| Compound | Space group | Case | Theory | Result | experimental value |
|---|---|---|---|---|---|
| calcium fluoride | No. 225 | (110) in-plane biaxial strain of +3% | LDA | computed band gap 6.76 eV | unstrained CaF2 (Fm-3m): band gap 12.6 eV |
| Ca₃STe₂ | No. 164 | - | PET-OMAD-S (machine-learned potential) | elastic stiffness constant C44 37.23 GPa; VRH Poisson's ratio 0.234; polycrystalline P-wave velocity 4.520 km/s; polycrystalline shear wave velocity 2.664 km/s; θ_D from the mean sound velocity 289.7 K | - |
| ordered AgInSe₀.₅S₁.₅ | No. 5 | - | HSE | volume 25.6 Å³/atom | - |
| K7TaO6 | R3 | - | r²SCAN | ΔE_f -1.79 eV per atom | - |